Calculated properties

Im-3m Nb(110) on a R-3m Ba₃As₂O₈(01-12) substrate; r2SCAN+rVV10 with HSE06 band edges (remark: this method failed a lab check: a barrier's change between two metals on one substrate); Schottky barrier to the conduction band: 1.57 eV; Schottky barrier to the valence band: 4.70 eV
P63/mmc Ti2AlC(0001) on Fm-3m Cs2PtCl6(100), fit 2; r2SCAN+rVV10 with HSE06 band edges (remark: this method failed a lab check: a barrier's change between two metals on one substrate); Schottky barrier to the conduction band: 1.45 eV; Schottky barrier to the valence band: 1.70 eV
P-3m1 ZrTe2(0001) on Fm-3m Cs2SnCl6(110); r2SCAN+rVV10 with HSE06 band edges (remark: this method failed a lab check: a barrier's change between two metals on one substrate); Schottky barrier to the conduction band: 0.726 eV; Schottky barrier to the valence band: 3.19 eV
P213 RhSi(110) on P-4m2 InGaP2(112) [zincblende (110)]; r2SCAN+rVV10 with HSE06 band edges (remark: this method failed a lab check: a barrier's change between two metals on one substrate); Schottky barrier to the conduction band: 0.848 eV; Schottky barrier to the valence band: 0.932 eV
Rh on top of Si(111); r2SCAN with HSE06 band edges (remark: this method failed a lab check: a barrier's change between two contacts on one III–V crystal; this method failed a lab check: a barrier's change between two nitrides or other such compounds on Si or Ge); Schottky barrier to the conduction band: 0.593 eV; Schottky barrier to the valence band: 0.526 eV [expt.: Rh on Si: Schottky barrier for electrons = 0.72 eV ((111) face, n-type Si, polycrystalline metal, I-V)]
Pm-3m LuMg(110) on a R-3 La₄Ti₃O₁₂(10-14) substrate; r2SCAN+rVV10 with HSE06 band edges (remark: this method failed a lab check: a barrier's change between two metals on one substrate); Schottky barrier to the conduction band: 0.510 eV; Schottky barrier to the valence band: 3.99 eV
Cu(111) on MgGa2O4(001) (spinel structure); r2SCAN+rVV10 with HSE06 band edges; Schottky barrier to the conduction band: 1.76 eV
P63/mmc WB2(0001) on Fm-3m SrTe(100); r2SCAN+rVV10 with HSE06 band edges (remark: this method failed a lab check: a barrier's change between two metals on one substrate); Schottky barrier to the conduction band: 0.186 eV; Schottky barrier to the valence band: 2.01 eV
Pbcn Mo2C(101) on P42/nmc ZrO2(101); r2SCAN+rVV10 with HSE06 band edges (remark: this method failed a lab check: a barrier's change between two metals on one substrate); Schottky barrier to the conduction band: 1.91 eV; Schottky barrier to the valence band: 3.78 eV
Rh(111) on SiO2(001) (α-cristobalite structure); r2SCAN+rVV10 with HSE06 band edges; Schottky barrier to the conduction band: 3.76 eV
Fm-3m Rh(100) on a Fd-3m ZnGa₂O₄(100) substrate; r2SCAN+rVV10 with HSE06 band edges (remark: this method failed a lab check: a barrier's change between two metals on one substrate); Schottky barrier to the conduction band: 0.976 eV; Schottky barrier to the valence band: 3.44 eV
Im-3m Fe(100) on a Pm-3m RbMnF₃(100) substrate; r2SCAN+rVV10 with HSE06 band edges (remark: this method failed a lab check: a barrier's change between two metals on one substrate); Schottky barrier to the conduction band: 2.65 eV; Schottky barrier to the valence band: 2.83 eV
I4/mmm ZrAl3(001) on F-43m ZnS(110); r2SCAN+rVV10 with HSE06 band edges (remark: this method failed a lab check: a barrier's change between two metals on one substrate); Schottky barrier to the conduction band: 1.22 eV; Schottky barrier to the valence band: 2.18 eV
Pm-3n W(111) on a Fm-3m ThO₂(111) substrate; r2SCAN+rVV10 with HSE06 band edges (remark: this method failed a lab check: a barrier's change between two metals on one substrate); Schottky barrier to the conduction band: 1.85 eV; Schottky barrier to the valence band: 4.18 eV
Pm-3m PdCu₃(111) on a R-3m YOF(0001) substrate; r2SCAN+rVV10 with HSE06 band edges (remark: this method failed a lab check: a barrier's change between two metals on one substrate); Schottky barrier to the conduction band: 3.39 eV; Schottky barrier to the valence band: 3.27 eV
P-6m2 WC(11-20) on a Pmn2₁ Ag₃PS₄(010) substrate; r2SCAN+rVV10 with HSE06 band edges (remark: this method failed a lab check: a barrier's change between two metals on one substrate); Schottky barrier to the conduction band: 1.70 eV; Schottky barrier to the valence band: 0.592 eV
Fm-3m Pt(111) on an I4₁/amd ScVO₄(101) substrate, coincidence cell 2; r2SCAN+rVV10 with HSE06 band edges (remark: this method failed a lab check: a barrier's change between two metals on one substrate); Schottky barrier to the conduction band: 1.42 eV; Schottky barrier to the valence band: 2.72 eV
Fm-3m Ag(110) on P-4m2 Ga2AsP(100) [zincblende (110)]; r2SCAN+rVV10 with HSE06 band edges (remark: this method failed a lab check: a barrier's change between two metals on one substrate); Schottky barrier to the conduction band: 1.14 eV; Schottky barrier to the valence band: 0.620 eV
monolayer PdS2 on Sb(0001); r2SCAN+rVV10 with HSE06 band edges (remark: this method failed a lab check: a barrier's change between two contacts, against spectra); Schottky barrier to the conduction band: 0.473 eV; Schottky barrier to the valence band: 1.76 eV
baddeleyite-type ZrO₂(−111)/Zn(0001) interface; r2SCAN+rVV10 with HSE06 band edges; Schottky barrier to the conduction band: 1.28 eV
Sr-terminated SrZrO₃(101)/In(101) interface; r2SCAN+rVV10 with HSE06 band edges; Schottky barrier to the conduction band: 1.52 eV
C2/m Ni₃Sn₄(100) on a R-3m B₆As(01-12) substrate; r2SCAN+rVV10 with HSE06 band edges (remark: this method failed a lab check: a barrier's change between two metals on one substrate); Schottky barrier to the conduction band: 1.56 eV; Schottky barrier to the valence band: 1.83 eV
P6₃/mmc Mg(10-10) on an I-42m Cu₂ZnGeS₄(001) substrate; r2SCAN+rVV10 with HSE06 band edges (remark: this method failed a lab check: a barrier's change between two metals on one substrate); Schottky barrier to the conduction band: 0.791 eV; Schottky barrier to the valence band: 0.871 eV
Fm-3m Ca(111) on a R-3 CaSnF₆(01-12) substrate; r2SCAN+rVV10 with HSE06 band edges (remark: this method failed a lab check: a barrier's change between two metals on one substrate); Schottky barrier to the conduction band: 0.482 eV; Schottky barrier to the valence band: 7.49 eV